Calculated properties

| crystal | symmetry | method | result |
|---|---|---|---|
| PuMgTlCl<sub>6</sub> | #163 | r2SCAN+rVV10 shifted to the HSE06 gap | refractive index at 589 nm (across c) 1.73; refractive index at 589 nm (along c) 1.71 |
| CuNbP<sub>2</sub>O<sub>8</sub> | #11 | r2SCAN with spin–orbit coupling | valence spin splitting 0.00 meV; valence spin splitting coefficient α 0.00 eV Å; conduction spin splitting 0.00 meV; conduction spin splitting coefficient α 0.00 eV Å |
| C<sub>9</sub>H<sub>15</sub>NO<sub>8</sub> | #4 | r2SCAN with spin–orbit coupling | valence spin splitting 0.00 meV; conduction spin splitting 0.00 meV |
| Mg6PtAg | R-3m | r2SCAN meta-GGA | reflectance (450 nm) 73 %; reflectance (550 nm) 74 %; reflectance (633 nm) 65 %; reflectance (650 nm) 64 % |